Computed values

We ran PBEsol on the neutral H interstitial (H<sub>i</sub>) in cubic Co<sub>3</sub>O<sub>4</sub> (supercell size: 28 atoms) (remark: doubtful) and found that its largest shift of a host atom is 0.342 Å.
When the neutral B interstitial (B<sub>i</sub>) in WMo<sub>3</sub>N<sub>4</sub> in P-6m2 (supercell size: 32 atoms) is calculated with PBEsol, the largest shift of a host atom is 0.171 Å.
When the neutral Se self-interstitial (Se<sub>i</sub>) in In<sub>4</sub>Se<sub>3</sub>S in P3m1 (supercell size: 32 atoms) is calculated with PBE+D3(BJ), the largest shift of a host atom is 1.684 Å.
When the neutral Ne interstitial (Ne<sub>i</sub>) in Cd<sub>3</sub>S<sub>2</sub>Se in P3m1 (supercell size: 54 atoms) is calculated with r2SCAN, the largest shift of a host atom is 0.096 Å.